First-principles data

Task: estimate the DFT-r2SCAN result for monoclinic Ca3PF3 (P21/m, no. 11).
Answer: average distance from the P site to its 6 nearest neighbors 2.866 Å